Simulation summary

Calculations on an O atom (neighbours Zn at 1.98 Å (which has 4 O), In at 2.08 Å (5 O), In at 2.13 Å (5 O), In at 2.54 Å (4 O); 3.09 Å from the defect) at an O vacancy (charge 0; the missing O was bonded to 3 In; nearest metals In at 1.9 Å, In at 2.0 Å, In at 2.1 Å, Zn at 2.9 Å and Ga at 3.4 Å) in a-InGaZnO4 obtained at a quenching rate of 3 K ps⁻¹ (broadening of 1 eV, energy axis shifted so the ZnO peak matches experiment) with r²SCAN with half a core hole (remark: not checked against measurements; a learned potential made the glass) yield an O K-edge absorption intensity at the top of peak 1 of 4 (as a cross section) of 0.92 Mb, a maximum cross-section σ_max of O K-edge absorption peak 2 of 4 of 1.05 Mb, an O K-edge XANES intensity at the top of peak 3 of 4 (as a cross section) of 0.86 Mb and an O K-edge XAS intensity at the top of peak 4 of 4 (as a cross section) of 0.57 Mb.
Calculations on the removal of one surface atom as NH3(g) on HF-dosed β-Si3N4(10-10) with 4.5 nm⁻² NH2 and 4.5 nm⁻² NH, at HF coverage 3.0 nm⁻² (1.32 nm² supercell) with rev-vdW-DF2//r²SCAN+rVV10 (remark: not checked against measurements; an upper bound) yield a ΔE_rem (minimum over sites found, any ligands supplied by the surface) of 0.40 eV.